Computed values

- amorphous InGaZnO4 (cooled at 3 K/ps), Zn atom (neighbours O at 1.92, 1.97, 2.01 and 2.12 Å; nearest metal Ga at 2.80 Å; 1.83 Å from the defect) at an O vacancy (charge +1; the missing O was bonded to 1 In, 1 Ga and 1 Zn; nearest metals Ga at 1.6 Å, Zn at 1.8 Å, In at 2.0 Å, Zn at 3.4 Å and In at 3.4 Å): HSE06 on r2SCAN geometries (remark: not checked against measurements; a learned potential made the glass; the isotropic part lacks core polarization; this form is never the stable one in HSE06) isotropic ⁶⁷Zn hyperfine coupling constant 27.4 MHz, smallest-magnitude ⁶⁷Zn A-tensor principal component 25.0 MHz, zinc-67 principal hyperfine parameter A of intermediate magnitude 26.3 MHz, principal ⁶⁷Zn HFCC (largest in magnitude) 30.7 MHz